Simulation summary

RPBE on rescaled r2SCAN geometries gives an unsupported nanowire of diameter 0.6 nm with its axis along [2-1-10], made of Al3Ir (#194) (8 atoms per unit cell, composition Al6Ir2, T = 300 K, transport along the wire axis) (remark: not checked against measurements) a Sharvin conductance of 3.00 G₀, an area-normalized ballistic conductance of 0.794 ×10¹⁵ S/m², a ratio of ballistic conductance per cross-sectional area to that of the bulk of 3.07 and a conductivity normalised by its bulk value at the same constant τ of 3.81. PBEsol on rescaled r2SCAN geometries gives an unsupported nanowire of diameter 0.75 nm with its axis along [100], made of Os2Al3 (#139) (10 atoms per unit cell, composition Al6Os4, T = 300 K, transport along the wire axis) (remark: not checked against measurements; functionals differ widely on its moments) a Sharvin conductance of 5.41 G₀, an area-normalized ballistic conductance of 0.953 ×10¹⁵ S/m², a ratio of ballistic conductance per cross-sectional area to that of the bulk of 1.71, a conductivity normalised by its bulk value at the same constant τ of 1.03 and a relative contribution of the majority spin channel to the total ballistic conductance of 55 %.